Calculations on Al3P2As (space group Cm) with PBE (remark: doubtful: it includes the strain energy of another functional's geometry) yield an energy per atom referenced to the Imm2 atomic arrangement of 2.088 meV/atom.